Computed values

* CoSi2 (Fm-3m), randomly placed Ga atoms on Si sites, 2.9 per 100 lattice sites, or 4% of the Si sites: DFT-PBEsol rms displacement u_rms of atoms from their lattice sites 0.03 Å, maximum principal strain across cells, referenced to the volume-matched perfect crystal, with an uncertainty of up to 2 percentage points 0.3 %
* tungsten monocarbide (P-6m2), Cu randomly substituted for W, 2.9 defects per 100 lattice sites, i.e. 6% of the W sublattice: DFT-PBEsol rms displacement u_rms of atoms from their lattice sites 0.04 Å, maximum principal strain across cells, referenced to the volume-matched perfect crystal, with an uncertainty of up to 2 percentage points 0.3 %
* iridium (Fm-3m), As randomly substituted for Ir, 2.9 for every 100 atomic sites of the perfect crystal: DFT-PBEsol rms displacement u_rms of atoms from their lattice sites 0.02 Å, maximum principal strain across cells, referenced to the volume-matched perfect crystal, with an uncertainty of up to 2 percentage points 0.1 %
* aluminium (Fm-3m), Sn randomly substituted for Al, 5.8 for every 100 atomic sites of the perfect crystal: DFT-PBEsol rms displacement u_rms of atoms from their lattice sites 0.09 Å, maximum principal strain across cells, referenced to the volume-matched perfect crystal, with an uncertainty of up to 2 percentage points 0.2 %
* scandium trialuminide (Pm-3m), randomly located boron interstitial defects (B_i), 2.9 for every 100 atomic sites of the perfect crystal: DFT-PBEsol rms displacement u_rms of atoms from their lattice sites 0.06 Å, maximum principal strain across cells, referenced to the volume-matched perfect crystal, with an uncertainty of up to 2 percentage points 0.4 %, average number of Al neighbors per interstitial atom 4, average number of Sc neighbors per interstitial atom 2
* TiSi2 (Fddd), randomly placed Mo atoms on Ti sites, 11.9 per 100 lattice sites, or 36% of the Ti sites: DFT-PBEsol rms displacement u_rms of atoms from their lattice sites 0.03 Å, maximum principal strain across cells, referenced to the volume-matched perfect crystal, with an uncertainty of up to 2 percentage points 1.0 %
* copper dialuminide (I4/mcm), Sn randomly substituted for Al, 24.8 defects per 100 lattice sites, i.e. 37% of the Al sublattice: DFT-PBEsol rms displacement u_rms of atoms from their lattice sites 0.14 Å, maximum principal strain across cells, referenced to the volume-matched perfect crystal, with an uncertainty of up to 2 percentage points 1.7 %
* titanium(III) nitride (Fm-3m), S randomly substituted for N, 2.9 defects per 100 lattice sites, i.e. 6% of the N sublattice: DFT-PBEsol rms displacement u_rms of atoms from their lattice sites 0.09 Å, maximum principal strain across cells, referenced to the volume-matched perfect crystal, with an uncertainty of up to 2 percentage points 0.2 %
* metallic rhodium (Fm-3m), Hf randomly substituted for Rh, 2.9 for every 100 atomic sites of the perfect crystal: DFT-PBEsol rms displacement u_rms of atoms from their lattice sites 0.03 Å, maximum principal strain across cells, referenced to the volume-matched perfect crystal, with an uncertainty of up to 2 percentage points 0.1 %